crystal  space group  case  method  remark  emission width at 0 K (hole capture at charge -1) [eV]
monoclinic HfO$_{2}$  P2$_{1}$/c  La$_\text{Hf}$–H$_\text{i}$ complex, total spin moment of 0 μB in the 0 charge state and 1 μB in the -1 charge state  DD-r2SCAN  one charge is never the lowest (negative U); the host also self-traps holes; such values missed their lab check  0.54